DFT results

ZnIrY (Cmcm) by r2SCAN+SOC -> volume 18.8 Å³/atom
MgRhZn (P-62m) by DFT (r2SCAN) -> volume 15.9 Å³/atom
ordered Cs2S0.5Se0.5 (R-3m) by DFT (PBEsol) -> mean electron mass 0.33 m_e
chalcopyrite AlCuS2 by TPSSh -> calculated band gap 2.74 eV; vs lab value: band gap = 3.5 eV (chalcopyrite, 298 K)
CsF3 (R-3m) by DFT (PBEsol) (remark: doubtful) -> mean electron mass 1.78 m_e
ZrGe (Cmcm) by DFT (r2SCAN) (remark: doubtful) -> mean Fermi velocity 4.215 10⁵ m/s
SnNiRhCd (F-43m) by MACE-MPA-0 (machine-learned potential) -> bulk modulus 126 GPa
ordered In0.2Ga0.8P (R3m), -1% uniaxial strain parallel to [0001] by GFN1-xTB (tight binding) -> volume 22.9 Å³/atom